Q: What does r2SCAN+rVV10 give for monoclinic (P21/c) ZrO2 with Ba on 6.25% of the cation sites and Nb on 12.5% of the cation sites (stress-free, one quasi-random Zr26Nb4Ba2O64 cell)?
A: The mean Bader charge on Nb atoms is 2.85 e, the mean Bader charge on Zr atoms is 2.68 e, the mean Bader charge on Ba atoms is 1.54 e and the mean Bader charge on O atoms is -1.32 e.

Task: estimate the r2SCAN+rVV10 result for tetragonal (P42/nmc) HfO2 with Mg on 6.25% of the cation sites and Nb on 12.5% of the cation sites (stress-free, one quasi-random Hf26Nb4Mg2O64 cell) (remark: the tetragonal cell is distorted, and is tetragonal only on average).
Answer: mean Bader charge on Nb atoms 2.87 e, mean Bader charge on Hf atoms 2.73 e, mean Bader charge on Mg atoms 1.77 e and mean Bader charge on O atoms -1.34 e